Computed values

We ran rev-vdW-DF2 on the reaction Co(iPr-amd)2* → Co(iPr-amd)* + iPr-amd* on Si-terminated CoSi2(111) precovered with 4.0 CH3 per nm² (1.49 nm² cell, iPr-amd: N,N'-diisopropylacetamidinate) (remark: the surface itself rearranges; the program warned about an electronic state; a lower path may have been missed; DFT didn't follow the whole path) and found that its r(Co···N) of the scissile bond in the transition structure is 2.78 Å, its absolute value of the transition-state imaginary frequency, frozen slab is 30 cm-1, its net QTAIM charge on the adsorbate in the transition state is -0.70 e and its ZPE difference between transition state and initial state is 0.05 eV.
We ran optB88-vdW on rev-vdW-DF2 geometries on an ordered monolayer of the carboxylic acid C19H38O2 (R-COOH → RCOO* + ½ H2, R = octadecyl) on bare WC(0001), ending in W (5.47 molecules per nm², 2 per cell) (remark: not checked against measurements; a carboxylate has bent over, and binds through its carbon too) and found that its energy change per molecule on reaction of the gas with the uncoated surface (negative if energy is released) is -4.23 eV.